Simulation summary

Q: What does r2SCAN meta-GGA give for polar orthorhombic (Pca21) HfO2 with 6.25% Ce on the cation sites, the dopants filling adjacent cation planes in turn, normal to the b axis (stress-free, Hf30Ce2O64 cell, uniform polarization reversal with oxygen crossing the cation planes, through Pbcm) (remark: not checked against measurements)?
A: The ferroelectric switching energy barrier is 182.1 meV per formula unit, the energy offset of the reversed-polarization state from the starting state, without dopant migration is -0.1 meV per formula unit and the spontaneous polarization P_s (half the switched charge along c) is 70.4 μC cm⁻².

Q: What does r2SCAN meta-GGA give for an O atom (bonded to 1 In, 1 Ga and 1 Zn; 2.64 Å from the defect) at interstitial H (charge -1; as a hydroxyl; nearest metals Zn at 2.4 Å, Zn at 2.4 Å, Zn at 2.6 Å, In at 2.9 Å and In at 3.0 Å) in a-In–Ga–Zn–O with cation ratio In:Ga:Zn = 2:1:2 (remark: not checked against measurements; a learned potential made the glass; it may ionize in a larger cell; metals trap two of the electrons, and in HSE06 such forms are almost never as stable as charge +1; includes a lasting rearrangement of the glass; without the cell's charged background, about 0.2 eV higher per unit of positive charge; with the core hole its sign may differ)?
A: The initial-state O 1s core-level binding energy shift relative to the O average in the defect-free film is 0.07 eV and the O 1s BE shift (initial state only, same atom, defective minus pristine) is -0.08 eV.

Task: estimate the r²SCAN+rVV10//rev-vdW-DF2 result for Si-precovered Ru(0001) (15.7 Si per nm²) with adsorbed SiCl2 (1.02 nm² cell) (remark: the same calculation in rev-vdW-DF2 missed its lab check on clean surfaces; the layer is metastable).
Answer: binding energy to the surface (negative if bound) -2.70 eV and adsorption energy difference from the bare surface (positive if weaker) 1.20 eV

Q: What does rev-vdW-DF2 give for PtF4/PtSi(011), Si-terminated, axes b < a < c?
A: The shortest platinum-platinum bond from adsorbate to surface is 2.81 Å, the closest F(ads)–Si(surf) contact is 1.70 Å and the d_max(Pt-F) within the adsorbate is 2.20 Å.

Task: estimate the PBE0-D3(BJ)//ωB97X-D3(BJ) result for gaseous GaMeBr2 (name: dibromo(methyl)gallium) (remark: not checked against measurements).
Answer: adiabatic ionization potential 9.64 eV, AEA 1.28 eV and vertical detachment energy of the anion 2.41 eV

Q: What does r²SCAN on r²SCAN+rVV10 geometries give for a Cl atom (bonded to Ga, and to Si of the surface; one of 2 alike) of intact adsorbed GaCl3 on bare Si(100) p(2×2) surface with tilted dimers (coverage 0.85 per nm²) (remark: partly dissociated, with a bond stretched by over 18%; at best metastable, as a reacted form is lower)?
A: The ground-state QTAIM charge of Cl is -0.70 e, the Bader charge of Cl with the core hole (hole charge included) is -0.04 e, the change in adsorbate Bader electron population from the ground state to the core-hole state (overestimates electron transfer) is 0.33 and the range of initial-state Cl 2p3/2 core-level shifts among like atoms (max − min) is 0.30 eV.

Task: estimate the r²SCAN+rVV10 on rescaled PBEsol geometries result for the (223) surface of Rh (Fm-3m) (unreconstructed, vicinal to (111)) (remark: not checked against measurements; run without spin, though a magnetic state lies lower).
Answer: specific surface energy 2.87 J/m²

Q: What does harmonic transition-state theory on optB88-vdW//rev-vdW-DF2 give for the surface reaction H2(ads) → 2 H(ads) on Si-terminated WSi2(112) (tetragonal phase) (remark: the same calculation in rev-vdW-DF2 missed its lab check on barriers)?
A: The log10 of the rate constant of the forward reaction in s⁻¹ at 200 °C is 2.7, the log10 of the rate constant of the forward reaction in s⁻¹ at 300 °C is 3.8, the log10 of the rate constant of the forward reaction in s⁻¹ at 400 °C is 4.6, the log10 of the reverse rate coefficient in s⁻¹ per surface site at 300 °C, for unit coverages of the reacting species is -2.0 and the log10 of the reactive uptake coefficient per gas-surface collision at T = 300 °C is -7.3.

Q: What does ωB97M-V/SMD//B3LYP-D4 give for the fourth intermediate in the aqueous cleavage of the Si-N bond of Si(NHSiH3)(NH2)2-NH2 (a cluster model of silicon nitride) by H3PO4 (3 further explicit waters, etchant at 1 mol/L, associative path; at this point: adduct)?
A: The Wiberg index of the scissile Si–N bond to the leaving group is 0.45, the intrinsic atomic orbital partial charge on the central silicon atom is 1.73 e and the IAO atomic charge on the departing N atom is -0.75 e.

Task: estimate the PBEsol on r²SCAN+rVV10 geometries result for an unsupported (010) thin film of brookite-phase TiO2 with 2 cation layers (indexed on a 9.2 × 5.4 × 5.1 Å cell, bare) (remark: not checked against measurements; the film left that phase as it relaxed, and what it became depends on the search).
Answer: surface excess energy per unit area relative to the parent crystal, averaged over both sides 0.785 J/m² and abs(E_vac(top face) − E_vac(bottom face)) 0.00 eV

Task: estimate the DD-PBE0 on HSE06 geometries result for substitutional O on the C site neighboring substitutional As on the Si site in 4H-SiC (4H polytype, charge +2, spin 1/2, on the hexagonal site of C and the quasi-cubic site of Si, about Cs symmetry, nucleus: C with 3 Si at 1.89 to 1.91 Å and 1 As at 1.90 Å, 1.9 Å from the atom with the most spin, mean of 2 alike).
Answer: carbon-13 contact hyperfine coupling 8.37 MHz, axial component b of the carbon-13 hyperfine tensor (A∥ = a + 2b) 7.94 MHz and spin density integrated over the atom's Voronoi cell 0.071 electrons

Task: estimate the HISS result for the Si vacancy in β-Si3N4 (net spin 1 μB at charge -3 and 0 μB at charge -4) (remark: an unsure charge correction; such values missed their lab check).
Answer: emission FWHM at 0 K for electron capture in charge state -3 0.66 eV and photoluminescence linewidth at 0 K for recombination of a valence-band hole with the defect in charge state -4 0.62 eV

Task: estimate the transition-state theory on rev-vdW-DF2//r²SCAN+rVV10 result for the reaction O-[C3H9Si]* + Hf(NMe2)4 → O-Hf(NMe2)3* + [C3H9Si]NMe2 (Hf(NMe2)4 = tetrakis(dimethylamido)hafnium) at a full inhibitor layer of methoxytrimethylsilane (bound by SiMe3(OMe) + H* → SiC3H9* + CH4O; 2.5 per nm²), less one molecule per cell, on amorphous HfO2 with 6.7 OH per nm² (1.19 nm² cell, gas at 10 Pa) (remark: not checked against measurements; one patch of a glass that a learned potential made; with estimated vibrations).
Answer: log10 of net reaction events per site per second at 150 °C, disregarding competing reactions -17.1, log10 of net reaction events per site per second at 250 °C, disregarding competing reactions -15.3 and log10 of net reaction events per site per second at 350 °C, disregarding competing reactions -14.1

Task: estimate the LAK on r²SCAN geometries result for an O atom (bonded to 1 Ga and 2 Zn; 2.00 Å from the defect) at an O vacancy holding two H (charge +2; as one H on metal and a hydroxyl; the missing O was bonded to 3 In and 1 Zn; nearest metals Zn at 1.9 Å, In at 2.0 Å, In at 2.3 Å, In at 2.9 Å and Zn at 3.7 Å) in amorphous In-Ga-Zn oxide (In:Ga:Zn = 1:1:2) (remark: such values missed their lab check; a learned potential made the glass).
Answer: C_Q (e²qQ/h) of ¹⁷O -3.84 MHz

Task: estimate the r²SCAN + Boltzmann transport result for clean, flat face-centered cubic Cu(211) surface (primitive surface cell) (remark: this method missed its lab check).
Answer: 1 - p (0 for a specular surface) 0.386, resistivity increase due to surface scattering times film thickness, per surface, for thick films, averaged over the direction of current flow 4.62 μΩ cm nm, excess resistivity × film thickness per surface, thick-film limit, for current flow along [01-1] 3.70 μΩ cm nm, excess resistivity × film thickness per surface, thick-film limit, for current flow along [1-1-1] 5.54 μΩ cm nm, diffuse fraction (1 − p) for the unrelaxed atomic positions, 0 for mirror-like reflection 0.402 and resistivity increase due to surface scattering times film thickness, per surface, for thick films with specularity set to zero 11.98 μΩ cm nm

Task: estimate the ωB97M-V without VV10//ωB97X-D3(BJ) result for gaseous PtMe (name: methylplatinum) (remark: not checked against measurements).
Answer: isotropic static electronic polarizability 7.64 Å3

Task: estimate the r²SCAN+rVV10 result for the reaction 1/2 I2(g) → I(surface) on initially clean Ir(111) after adsorption of 5.2 I atoms per nm² (0.76 nm² cell) (remark: this method missed its lab check).
Answer: average reaction energy from zero to this coverage -2.13 eV and mean energy of reaction for raising the coverage from 3.9 per nm² to this value -2.01 eV

Q: What does HSE06 hybrid DFT give for substitutional Ga on the Hf site in ordered Hf0.5Zr0.5O2 (Pc) (polar orthorhombic phase, Hf and Zr in alternate (001) planes, charge +1, spin 1, about C1 symmetry, nucleus: O with 1 Ga at 1.95 Å and 2 Zr at 2.05 to 2.20 Å, 2.73 Å from the atom with the most spin) (remark: a lower, rearranged state exists)?
A: The integrated p spin density inside the atomic PAW sphere is 0.036 electrons.

Task: estimate the HSE06 hybrid DFT result for near-interface oxygen vacancy in a-Al2O3/a-InGa3Zn2O8 (1.1 Å into the amorphous InGa3Zn2O8 from interface 1, at a site bonded to 2 Ga + 1 In, Fermi level at the VBM of amorphous InGa3Zn2O8, against O2 molecules) (remark: one site in one model; a lower structure may be missing; not checked against measurements).
Answer: E_form(q = +2) -2.97 eV

Task: estimate the PW6B95-D3(BJ)//ωB97X-D3(BJ) result for the gas-phase addition of H2 to iridium mono(acetylacetonate) producing IrH2(acac) (acac: acetylacetonate) (remark: the same calculation in ωB97M-V missed its lab check on transition metals' reaction enthalpies).
Answer: enthalpy change from reactants to products at 298 K -179.4 kJ mol⁻¹

Q: What does r²SCAN on r²SCAN+rVV10 geometries give for intact adsorbed GaEt3 on clean NiSi(010) surface (indexed in Pnma with b as the shortest axis) (coverage 0.89 per nm²) (remark: the thin slab distorts; the surface is metastable, as it has a lower form; partly dissociated, with a bond stretched by over 18%; at best metastable, as a reacted form is lower)?
A: The work function Φ of the adsorbate/substrate system is 4.33 eV.

Task: estimate the detailed balance with unit sticking on optB88-vdW//rev-vdW-DF2 result for MoOBr2 on Mo(321) (remark: the same calculation in rev-vdW-DF2 missed its lab check on binding energies; a pose with a barely broken bond is lower; some starts fell apart, so it may be short-lived).
Answer: log₁₀ of the desorption rate coefficient in s⁻¹ at 200 °C -47.9, log₁₀ of the desorption rate coefficient in s⁻¹ at 300 °C -36.3 and log₁₀ of the desorption rate coefficient in s⁻¹ at 400 °C -28.1

Q: What does r2SCAN meta-GGA give for Ni diffusion via vacancies in TiC (Fm-3m) (on C's site, paired with a vacancy of C)?
A: The m_Ni, lowest-energy state is 0.0 μ_B, the defect-induced volume change upon relaxation, lowest-energy state is 10.5 Å3, the d_min(Ni-Ti) in the lowest-energy configuration is 2.12 Å and the d_min(Ni-C) in the lowest-energy configuration is 2.29 Å.

Q: What does dielectric-dependent range-separated hybrid r²SCAN give for a single Pt adatom on a suspended As monolayer with the buckled hexagonal structure (remark: depends on the cell's size; the same atoms are lower as another defect; such values missed their lab check)?
A: The (0/1+) thermodynamic transition level above the valence band edge is 0.21 eV, the (0/1+) thermodynamic transition level below the conduction band edge is 2.87 eV and the CTL (+1/0) w.r.t. vacuum is -6.08 eV.